Within r2SCAN, the Zn/AlGaAs2(110) metal-semiconductor junction is found to have an interfacial energy of 0.74 J/m2.
rhombohedral MgPdF6(01-12)/hexagonal AlN(11-20) was studied in r²SCAN+rVV10 with HSE06 band edges, where its valence band offset of MgPdF6 with respect to AlN equals -1.85 eV and its conduction band offset of MgPdF6 with respect to AlN equals -3.26 eV.
the AlAs1−xSbx (x = 0.5)/In0.375Al0.375Ga0.25As heterojunction, (001) orientation, at the in-plane lattice constant of InP was studied in HSE06 + spin-orbit coupling, where its conduction band offset of In0.375Al0.375Ga0.25As with respect to AlAs0.5Sb0.5 equals -0.519 eV, its valence band offset of AlAs0.5Sb0.5 with respect to In0.375Al0.375Ga0.25As equals 0.124 eV, its theoretical energy gap of AlAs0.5Sb0.5 equals 1.566 eV and its theoretical energy gap of In0.375Al0.375Ga0.25As equals 1.171 eV.
P in place of Si at the interface of TiSi(010) on Si(110) (1.59×10¹⁴ per cm²) was studied in r2SCAN (remark: the contact is strongly strained; an idealized interface; this method failed its lab check), where its energy with respect to the main interfacial site when replacing Si in the silicon interior equals 1.07 eV, its energy on the substitutional site in the fifth atomic layer of Si relative to the main interface site equals 0.99 eV, its energy at the substitutional site in the third Si atomic layer relative to the main interface site equals 0.82 eV, its energy on the substitutional site in the first atomic layer of Si relative to the main interface site equals 0.24 eV, its site energy when replacing silicon in the second atomic layer of TiSi, with the main interface site taken as zero equals 0.03 eV and its energy of the impurity replacing Si in the third atomic layer of TiSi with respect to the main interface site equals 0.00 eV.
I41/amd Sn(100) on P63/mmc Cr2AlC(10-10) was studied in r²SCAN+rVV10, where its ideal work of separation (W_sep) equals 1.56 J/m2, its shortest interatomic distance across the interface equals 2.66 Å and its contact potential difference equals -0.36 eV.
Within r²SCAN+rVV10, P6/mmm FeSn(0001) on P-421m BaTe3(100) (remark: this method failed a lab check: work of separation) is found to have an ideal work of separation (W_sep) of 1.42 J/m2.
Within r²SCAN+rVV10, tetragonal BiOCl(001)/body-centered cubic W(100) (remark: this method missed its lab check) is found to have a total (electronic + ionic) dielectric constant of the film's bulk phase along the interface normal of 11.8 and a bulk high-frequency dielectric constant of the film material along the film normal of 4.77.
Within r²SCAN+rVV10 with HSE06 band edges, cubic CaO(100)/cubic GeTe(100) is found to have a valence band offset of CaO with respect to GeTe of -1.45 eV and a conduction band offset of CaO with respect to GeTe of 3.58 eV.
amorphous SiO2/largely crystalline HfO2 with an oxide layer of 75% Dy and 25% Cs was studied in r²SCAN with HSE06's opening (remark: a learned potential made the glass; 4f levels left out), where its theoretical slab band-gap energy equals 4.810 eV.
hexagonal NbAu2(10-10)/cubic RbCl(100) was studied in r²SCAN+rVV10, where its shortest interatomic distance across the interface equals 2.63 Å and its interface dipole (ID) equals 2.82 eV.
Within r2SCAN, Nb3W on top of amorphous Al2O3 (remark: a learned potential made the glass; this method failed a lab check: effective work function on HfO₂) is found to have a Φm,eff of 3.864 eV.
Within r²SCAN+rVV10, bilayer CoPtTe4 (remark: this method failed a lab check: work of separation) is found to have a work of adhesion (Wad) of 0.704 J/m2.
orthorhombic CaZrO3(001)/cubic NiAl(110) was studied in r²SCAN+rVV10 (remark: an idealized interface; this method failed its lab check), where its relaxed-ion interfacial 1/C equals 0.3 m²/F and its added EOT (electronic + ionic response) equals 0.1 Å.
crystalline Mo3HfN4 on top of amorphous HfO2 was studied in r²SCAN with HSE06 band edges (remark: a learned potential made the glass; doubtful), where its p-type Schottky barrier height equals 4.09 eV.
P-3m1 PdTe2(0001) on R-3m NiBr2(0001) was studied in r²SCAN+rVV10 with HSE06 band edges (remark: this method failed a lab check: a barrier's change between two metals on one substrate), where its n-type Schottky barrier height equals 1.14 eV and its p-type Schottky barrier height equals 2.14 eV.
ZrPt3 on AlAs(001) was studied in r2SCAN, where its interfacial energy equals 0.38 J/m2.
Within r²SCAN+rVV10 with HSE06 band edges, I41/amd WB(001) on P-3m1 SrZn2As2(0001) (remark: this method failed a lab check: a barrier's change between two metals on one substrate) is found to have an n-type Schottky barrier height of 0.42 eV and a p-type Schottky barrier height of 0.67 eV.
Within HSE06 + spin-orbit coupling, Ge/GaAs0.9375P0.0625 on Ge(110) (remark: this method failed a lab check: barrier for electrons) is found to have a conduction band offset of GaAs0.9375P0.0625 with respect to Ge of 0.032 eV.
Within r²SCAN with HSE06 band edges, the NbB2/AlGaAs2(110) metal-semiconductor junction (remark: this method failed a lab check: a barrier's change between two contacts on one III–V crystal; this method failed a lab check: a barrier's change between two nitrides or other such compounds on Si or Ge) is found to have an n-type Schottky barrier height of 0.57 eV and a p-type Schottky barrier height of 1.17 eV.
hexagonal NiSb(0001)/hexagonal YSF(0001) was studied in r²SCAN+rVV10, where its shortest interatomic distance across the interface equals 1.92 Å and its interface dipole (ID) equals -0.12 eV.
Within r²SCAN with HSE06 band edges, the Mo3Ga/ZnO(10-10) metal-semiconductor junction (remark: this method failed its lab check) is found to have an n-type Schottky barrier height of -0.02 eV and a p-type Schottky barrier height of 2.52 eV.
Within r2SCAN, the α-FeSi2/Si(110) metal-semiconductor junction, with S segregated at the interface is found to have an interfacial energy of 1.13 J/m2.
the RhGe/GaSb(001) metal-semiconductor junction was studied in r²SCAN with HSE06 band edges (remark: this method failed a lab check: a barrier's change between two contacts on one III–V crystal; this method failed a lab check: a barrier's change between two nitrides or other such compounds on Si or Ge), where its n-type Schottky barrier height equals 0.37 eV and its p-type Schottky barrier height equals 0.17 eV.
W3Sc on top of amorphous ZrO2 was studied in r2SCAN (remark: a learned potential made the glass), where its work function of the metal surface exposed by separating the interface equals 3.398 eV and its unrelaxed W_sep equals 4.076 J/m2.